Calculated properties

At the HSE06 level, N occupying the oxygen site in amorphous 5:1:3 In-Ga-Zn oxide (in place of an O atom that had two Zn neighbors at 1.91 and 1.99 Å and one In neighbor at 2.25 Å) (remark: a learned potential made the glass; not checked against measurements, and a related check on crystals missed; a single hole may be bound too weakly; one site in one model) shows a trap depth Ec − Et (+/0) of -0.05 eV and a trap level Et − Ev (+/0) of 1.95 eV.